formula, space group, system, functional, remark, result, measured
MnC4H2N8·6H2O, P-1, -, DFT-HSE06, -, calculated minimum direct band gap 2.18 eV, -
LiBH3, C2/m, -, DFT-HSE06, -, calculated E_g 6.19 eV, -
Zn2Ti3N, P4132, -, DFT-r2SCAN, -, volume 13.2 Å³ per atom, -
TaNiPt2, Pmmn, "(100) surface, no spin", DFT-r2SCAN, -, surface energy γ 2.18 J m-2, -
MgPt7, Fm-3m, -, DFT-r2SCAN, -, crystal density 18.95 g cm⁻³; E_hull (compound itself excluded from the hull) -18 meV per atom; E_coh 5.51 eV/atom; electronic density of states at the Fermi level N(E_F) 1.14 per eV per atom, -
PtGeS, Pca21, -, "HSE06, with r²SCAN's spin-orbit correction", -, calculated energy gap of the cell's light-absorbing material 1.42 eV, -
TlSr3N, P63/mmc, -, r²SCAN+rVV10, -, "maximum magnetic moment on an individual atom 0.42 μB; magnetic polarization J 0.00 T; absolute spin polarisation at the Fermi level 0.00 %; lowest energy among non-FM spin configurations, referenced to FM -68 meV per magnetic atom", -
TlCa3N, Pm-3m, -, DFT-r2SCAN, -, incompressibility 53 GPa, -
Sr10O25P6, P3, -, DFT-r2SCAN, -, volume 14.6 Å³ per atom, -
Bi2LaO4Cl, P21/c, -, DFT-r2SCAN, -, crystal density 7.36 g cm⁻³; E_hull (compound itself excluded from the hull) -30 meV per atom; E_coh 4.82 eV/atom, -
La3Co2Ga3, Cmcm, (021) surface, DFT-r2SCAN, -, surface energy γ 0.96 J m-2, -
La3SiO2N3, Fmm2, -, DFT-HSE06, -, volume 14.2 Å³ per atom, -
Sr2ZnS3, Pnma, -, r²SCAN+rVV10, -, crystal density 4.00 g cm⁻³; E_hull (compound itself excluded from the hull) 28 meV per atom; E_coh 4.42 eV/atom, -
MnBaRbO4, Pnma, -, derived from the RPA on the spins' coupling (on r²SCAN+U's orbitals), too small to rank the orders, ΔE_RPA = E(FM) − E(lowest antiparallel order) 1.7 meV per magnetic atom, -
Li2SbS3, P-1, -, DFT-r2SCAN, -, modulus of rigidity 10 GPa; elastic modulus 25 GPa, -
ZnCu2SiTe2Se2, C2, -, DFT-HSE06, -, calculated E_g 1.39 eV, -
GaCd2CuTe4, I-42m, -, DFT-HSE06, -, formation energy -0.49 eV/atom, -
silver diphosphide (AgP2), P21/c, -, DFT-HSE06, -, calculated E_g 1.23 eV, -
ZrCu4Se4, P-43m, -, DFT-r2SCAN, -, calculated E_g 1.65 eV, -
AlFe3Sc2, P63/mmc, (10-11) facet, DFT-r2SCAN, -, work function Φ 3.30 eV, -
Ni7MgLi6O16, P-1, -, DFT-r2SCAN, -, volume 8.8 Å³ per atom, -
La3Te4, I-43d, -, derived from the RPA on formation and cohesion (on r²SCAN's orbitals), -, "E_form(RPA) of the compound, normalized to one Te atom -2.98 eV", -
delta-yttrium(III) sulfide, P21/m, (10-3) facet, r²SCAN+rVV10, -, surface energy γ 0.72 J m-2, -
scheelite-type potassium periodate, -, -, DFT-HSE06, -, calculated E_g 4.44 eV, -
Ag2AlBS4, I-4, (103) surface, DFT-r2SCAN, -, surface energy γ 0.61 J m-2, -
V5Ti, C2/m, -, DFT-r2SCAN, -, maximum magnetic moment on an individual atom 1.57 μB; magnetic polarization J 0.00 T; absolute spin polarisation at the Fermi level 0.00 %, -
Ca5P8, C2/m, (10-1) facet, DFT-r2SCAN, -, surface energy γ 0.66 J m-2, -
Zr2TaC2, C2/c, (010) surface, DFT-r2SCAN, -, surface energy γ 2.56 J m-2, -
Sn2Zn2AsP3, C2, (100) facet, DFT-r2SCAN, may be polar, surface energy γ 1.00 J m-2, -
CaZr2Ir2, I4/mmm, -, DFT-r2SCAN, -, crystal density 8.99 g cm⁻³; E_hull (compound itself excluded from the hull) 2 meV per atom; E_coh 6.32 eV/atom; electronic density of states at the Fermi level N(E_F) 0.70 per eV per atom, -
antifluorite lithium oxide, -, -, AFQMC on cohesion (with the RPA's size correction), -, AFQMC cohesive energy 4.02 eV/atom; ratio of the correlation contribution to the total cohesive energy 33.8 %, cohesive energy = 279 kcal/mol (298 K)
GeSi7, P-43m, -, DFT-r2SCAN, -, crystal density 2.73 g cm⁻³; E_hull (compound itself excluded from the hull) 4 meV per atom; E_coh 4.57 eV/atom, -